Computed values

## clean Pt(111), one impact of a neutral 6.8 eV Xe atom, impact at 45° to the surface normal on a slab at 0 K, incoming line at perpendicular distances of 0.70 and 1.57 Å from two uppermost Pt atoms, depth positive below the highest host atom and negative above
r2SCAN molecular dynamics results
remark: one trajectory, not a mean
projectile kinetic energy at 129.4 fs: 2.55 eV
projectile kinetic energy at 141.4 fs: 2.17 eV
projectile kinetic energy at 201 fs: 3.38 eV
projectile kinetic energy at 230.1 fs: 3.42 eV
projectile kinetic energy at 259.1 fs: 3.40 eV
projectile kinetic energy at 317.6 fs: 3.33 eV

## fluorinated monoclinic HfO2(-111), with 18.3 F per nm², one impact of a neutral 25 eV F atom, incident along the normal, on a line that passes 1.14 Å from F 1.0 Å above the top and 1.30 Å from Hf 0.5 Å below the top, slab at 0 K, depths below the host's highest atom, negative above it
r2SCAN molecular dynamics results
remark: one trajectory, not a mean
projectile kinetic energy at 26.7 fs: 13.28 eV
projectile kinetic energy at 32.2 fs: 11.76 eV
projectile kinetic energy at 39.6 fs: 5.00 eV
projectile kinetic energy at 93.7 fs: 0.60 eV
projectile kinetic energy at 177.8 fs: 0.28 eV
projectile kinetic energy at 239.6 fs: 0.30 eV

## bare W(110), one impact of a neutral 5 eV F atom, incident along the normal, aimed at a point 0.1 Å from the highest W atom, on a line that passes 0.10 Å from W at the top and 1.48 Å from W 2.1 Å below the top, slab at 0 K, depths below the host's highest atom, negative above it
r2SCAN molecular dynamics results
remark: the total energy wasn't well conserved; one trajectory, not a mean
projectile kinetic energy at 41.4 fs: 5.57 eV

## graphite(0001), one impact of a neutral 5 eV Ar atom, incident at 60° from the normal, on a line that passes 1.74 Å from C at the top and 1.03 Å from C at the top, slab at 0 K, at the moment of the greatest force on the projectile
r2SCAN molecular dynamics results
remark: the total energy wasn't well conserved; one trajectory, not a mean
instantaneous projectile kinetic energy: 3.79 eV

## single-layer MoS₂ nanosheet, one impact of a neutral 5 eV Cl atom, incidence along the surface normal, impact parameters of 1.44 Å and 1.89 Å with respect to two first-layer S atoms, surface temperature 0 K, depth counted downward from the top host atom
r2SCAN molecular dynamics results
remark: one trajectory, not a mean
projectile kinetic energy at 89.7 fs: 1.96 eV
projectile kinetic energy at 108.2 fs: 2.14 eV
projectile kinetic energy at 127.2 fs: 1.89 eV
projectile kinetic energy at 147.3 fs: 1.74 eV

## rearranged form of amorphous SiO2 with F, one impact of a neutral 25 eV Ar atom, incident along the normal, aimed at a point 0.1 Å from the middle of the widest gap between the top atoms, on a line that passes 1.84 Å from F 0.5 Å below the top and 1.56 Å from O 1.2 Å below the top, slab at 0 K, at the moment of the greatest force on the projectile
r2SCAN molecular dynamics results
remark: the total energy wasn't well conserved; one trajectory, not a mean; a learned potential made the glass
instantaneous projectile kinetic energy: 6.56 eV

## Si(100)-(2×1), with one H on each dimer atom, one impact of a neutral 25 eV Ar atom, incident along the normal, aimed at a point 0.1 Å from the middle of the widest gap between the top atoms, on a line that passes 1.91 Å from Si 1.2 Å below the top and 0.15 Å from Si 2.5 Å below the top, slab at 0 K, depths below the host's highest atom, negative above it
r2SCAN molecular dynamics results
remark: one trajectory, not a mean
projectile kinetic energy at 39.9 fs: 6.29 eV
projectile kinetic energy at 41.8 fs: 3.87 eV
projectile kinetic energy at 166.4 fs: 0.07 eV
projectile kinetic energy at 291.8 fs: 0.12 eV
projectile kinetic energy at 417.2 fs: 0.01 eV
projectile kinetic energy at 542.6 fs: 0.01 eV

## clean Cu(111), one impact of a neutral 75 eV Ar atom, θi = 0° from the normal, aim point 0.1 Å off the topmost Cu, impact parameter b = 0.10 Å (top Cu) and 1.36 Å (Cu, 2.1 Å deep), T_slab = 0 K, depth = 0 at the topmost host atom, positive downward
r2SCAN molecular dynamics results
remark: the pseudopotentials make the closest collision's repulsion too high; one trajectory, not a mean
projectile kinetic energy at 0.7 fs: 75.02 eV
projectile kinetic energy at 4.1 fs: 74.96 eV
projectile kinetic energy at 7.5 fs: 74.77 eV
projectile kinetic energy at 10.9 fs: 73.53 eV
projectile kinetic energy at 14.5 fs: 58.71 eV
projectile kinetic energy at 17 fs: 16.12 eV